| Compound | Space group | Method | Remark | E_mix (ref. Ag3Cu4 and Ag3Pt4, both I4/mmm) [meV per atom] |
|---|---|---|---|---|
| Ag6CuPt7 intermetallic | Amm2 | GGA-PBEsol | - | -33.85 |
| Ag3Cu2Pt2 intermetallic | Fmmm | N12 | doubtful: it includes the strain energy of another functional's geometry | -82.53 |